Computed values

Re1 S2 Se2 W1 [#187], -0.8% biaxial strain in the (11-20) plane
functional: PBE+D3(BJ)
volume per atom: 17.8 Å³ per atom

Cu1 Nb2 Ru1 [#123]
functional: PBEsol
volume per atom: 15.1 Å³ per atom

gallium nitride (GaN), +1.6% biaxial strain in the (10-10) plane
functional: PET-OMAD-S+D3(BJ) (machine-learned potential)
lowest ω_opt(Γ) (< 0 if imaginary): 130.4 cm^-1

In3PAs2 [I-4m2]
functional: r2SCAN
CBM effective mass: 0.03 m₀

ordered Sn0.25Si0.75C [#156], +2.25% biaxial strain in the (0001) plane, other dimensions held
functional: GW (G₀W₀@PBEsol)
computed smallest valence-to-conduction band gap at the same k-point: 3.439 eV

Ag3 O3 Sb1 [#217], on the lattice of Na3SbO3
functional: PBEsol
⟨dNN⟩: 2.159 angstrom
average Ag-site bond length (5 nearest neighbors): 2.440 angstrom

rhombohedral bismuth ferrite [#161]
functional: rSCAN
remark: not the ground state
largest atomic spin magnetic moment: 4.122 μB
expt.: ordered moment 3.7 μB (perovskite, for Fe, neutron diffraction)

magnesium acetylide (MgC2) [#139]
functional: rSCAN
lowest ω_opt(Γ) (< 0 if imaginary): 147.2 cm^-1

ZrO2 [P42/nmc], +2.4% uniaxial strain along [001]
functional: MACE-MPA-0 (machine-learned potential)
strain-induced change in total energy: 4.956 meV atom⁻¹
longitudinal stress in uniaxial tension (+) or compression (−): 5.322 GPa

Al3 As2 Ga1 Sb2 [#42]
functional: PBEsol
lowest ω_opt(Γ) (< 0 if imaginary): 72.34 cm^-1

L10 NiFe [#123], at 5 GPa
functional: PW91
N(E) within ~0.2 eV of EF: 0.596 states/eV per atom
average vF: 4.984 10⁵ m/s
spin polarization near the Fermi level: -47.41 %
largest atomic spin magnetic moment: 2.684 μB
expt.: Fe0.5Ni0.5 (alloy, Fm-3m) at ambient pressure: ordered moment 2.54 μB (single crystal, for Fe, 300 K, disordered, neutron scattering)

ordered Hf0.5Zr0.5O2 [#115], -1.5% biaxial strain in the (001) plane, other dimensions held
functional: PBE
⟨dNN⟩: 2.059 angstrom
distance from oxygen to the closest atom in its first coordination shell: 2.053 angstrom
distance from O to its farthest first-shell neighbor: 2.064 angstrom